{"compound": "interstitial oxygen in amorphous InGaZnO₄ quenched at 270 K/ps", "system": "at a site where it rests at charge 0 as a peroxide ion, with O bonded to Zn at 2.00 Å, In at 2.07 Å, Ga at 2.30 Å, and O bonded to Ga at 1.95 Å, In at 2.31 Å, In at 2.56 Å", "method": "DD-PBE0", "remark": "a learned potential made the glass; not checked against measurements, and a related check on crystals missed; a single hole may be bound too weakly; one site in one model; includes a lasting rearrangement of the glass", "effective electron–electron correlation energy U [eV]": -0.55}